Computed values

[RPBE] Th diffusion in the Σ9 symmetric tilt grain boundary of fcc Ir with (114) boundary plane and [1-10] tilt axis (remark: the same calculation in r2SCAN missed its lab check): segregation energy from the energetically most favorable site in bulk iridium (negative if exothermic) = -3.23 eV